{"formula": "monoclinic SiGe2N4", "sg": "P21/m", "xc": "PBE", "hole effective mass (harmonic mean over directions) [m_0]": 1.404}
{"formula": "HfZr3O8", "sg": "P-42m", "case": "-3% biaxial strain in the (110) plane", "xc": "RPBE", "remark": "doubtful", "hole effective mass (harmonic mean over directions) [m_0]": 1.378}
{"formula": "Pb2ZrTiO6", "sg": "P4/mmm", "case": "at 9 GPa", "xc": "r2SCAN", "hole effective mass (harmonic mean over directions) [m_0]": 0.444}
{"formula": "HfSn2O6", "sg": "P-3m1", "xc": "PBEsol", "hole effective mass (harmonic mean over directions) [m_0]": 1.349}
{"formula": "tetragonal ordered K0.5Rb0.5H", "sg": "P4/mmm", "xc": "vdW-DF-C09", "hole effective mass (harmonic mean over directions) [m_0]": 0.454, "shear modulus (VRH average) [GPa]": 12.33, "Hill-averaged Young's modulus [GPa]": 29.55, "elastic stiffness c11 [GPa]": 57.20, "elastic stiffness c12 [GPa]": -4.28}
{"formula": "trigonal La5LuO9", "sg": "P3m1", "xc": "PBEsol", "remark": "doubtful", "hole effective mass (harmonic mean over directions) [m_0]": 4.615}
{"formula": "SnSb2Te4", "case": "sheet, +1.5% biaxial strain in its plane", "xc": "r2SCAN", "hole effective mass (harmonic mean over directions) [m_0]": 0.460, "strain energy [meV atom⁻¹]": 3.360, "avg. in-plane σ2D (tension > 0) [N/m]": 1.554}
{"formula": "tetragonal Ba2SnTiO6", "sg": "P4/mmm", "case": "pressurized to 4 GPa", "xc": "PBEsol", "remark": "doubtful", "hole effective mass (harmonic mean over directions) [m_0]": 1.138}
{"formula": "monoclinic In4AlP4As", "sg": "Cm", "xc": "PBE", "hole effective mass (harmonic mean over directions) [m_0]": 0.135}
{"formula": "WMo3S4Te4", "sg": "Pm", "case": "-1.5% biaxial strain in the (001) plane", "xc": "rev-vdW-DF2", "hole effective mass (harmonic mean over directions) [m_0]": 2.080, "strain energy [meV atom⁻¹]": 6.520, "average of the two in-plane principal stresses (tension taken as positive) [GPa]": -3.148}
{"formula": "YLuTa2O8", "sg": "C2", "xc": "WC", "hole effective mass (harmonic mean over directions) [m_0]": 1.803}
{"formula": "tetragonal HfGeO4", "sg": "P-421m", "case": "ε_biax = +2.4% in the (001) plane, all other strains zero", "xc": "PBEsol", "hole effective mass (harmonic mean over directions) [m_0]": 1.963, "strain energy [meV atom⁻¹]": 16.04, "average of the two in-plane principal stresses (tension taken as positive) [GPa]": 9.668}
{"formula": "rhombohedral KBiO2", "sg": "R-3m", "xc": "revPBE+D3(BJ)", "hole effective mass (harmonic mean over directions) [m_0]": 2.281}
{"formula": "GeSiO4", "sg": "C2", "case": "-1% uniaxial strain along [001]", "xc": "PBE+D3(BJ)", "remark": "doubtful", "hole effective mass (harmonic mean over directions) [m_0]": 9.065}
{"formula": "tetragonal NaLaTi2O6", "sg": "I-42m", "case": "pressurized to 8 GPa", "xc": "PBEsol", "remark": "doubtful", "hole effective mass (harmonic mean over directions) [m_0]": 2.059}
{"formula": "orthorhombic AlB3N4", "sg": "Pmm2", "case": "pressurized to 3 GPa", "xc": "rev-vdW-DF2", "remark": "doubtful", "hole effective mass (harmonic mean over directions) [m_0]": 1.121}